Task: estimate the dielectric-dependent PBE0 result for the amorphous Al0.5Sr0.5O0.76N0.33/GaN heterojunction (remark: a learned potential made the glass).
Answer: calculated energy gap of the insulator 3.92 eV

Q: What does r²SCAN+rVV10 with HSE06 band edges give for a trigonal GaAsO4(01-12)/trigonal GeO2(01-11) heterostructure, fit 2?
A: The VBO (film − the substrate) is 2.73 eV and the CBO (film − the substrate) is 2.61 eV.

Q: What does DFT (r2SCAN) give for Al3Pt deposited on amorphous HfO2 (remark: a learned potential made the glass; this method failed a lab check: effective work function on HfO₂)?
A: The effective workfunction Φ_eff is 3.47 eV.

Task: estimate the r²SCAN+rVV10 with HSE06 band edges result for a trigonal HfS2(0001)/cubic AlP(110) heterostructure.
Answer: VBO (film − the substrate) -0.502 eV and CBO (film − the substrate) -0.921 eV

Q: What does DFT (r2SCAN) give for Nb2IrBe2 in Immm (partner: Cu(001))?
A: The work of adhesion at the interface with Cu(001) calculated with the r2SCAN functional is 3.45 J m⁻², the wetting ratio W_ad/2γ with Cu(001) (r²SCAN) is 0.99 and the r²SCAN-calculated excess energy per unit area of the interface with Cu(001) is 1.09 J m⁻².

Task: estimate the r²SCAN+rVV10 result for rock-salt KF(100) on a hexagonal BN(0001) substrate.
Answer: work of separation 0.269 J m⁻², minimum interfacial distance 3.18 Å and interface dipole potential step ΔV 0.0122 eV

Q: What does r²SCAN+rVV10 give for cubic PbSe(111) on a hexagonal MgTe(10-10) substrate?
A: The work of separation is 0.603 J m⁻², the minimum interfacial distance is 2.65 Å and the interface dipole potential step ΔV is -1.13 eV.

Q: What does r²SCAN+rVV10 give for α-Ga(100) on a cubic C(111) substrate, fit 2?
A: The minimum interfacial distance is 2.10 Å.

Q: What does r²SCAN+rVV10 with HSE06 band edges give for P63mc GaN(10-10) on Pmc21 AlInN2(010) [wurtzite (10-10)]?
A: The VBO (film − the substrate) is 0.0444 eV and the CBO (film − the substrate) is 0.729 eV.

Task: estimate the r²SCAN+rVV10 result for cubic LaS(100) on a hexagonal Zr(0001) substrate.
Answer: work of separation 1.87 J m⁻², minimum interfacial distance 2.66 Å and work function of the film minus that of the substrate -2.41 eV

Q: What does r²SCAN+rVV10 give for cubic ScSb(100) on a cubic BaSnO3(100) substrate, fit 2 (remark: this method failed a lab check: work of separation)?
A: The work of separation is 1.39 J m⁻².

Q: What does r²SCAN+rVV10 with HSE06 band edges give for a vertical PtTeS/ZrS2 heterostructure of monolayers (remark: this method failed a lab check: barrier for holes)?
A: The VBO (bottom layer − the top layer) is -0.494 eV.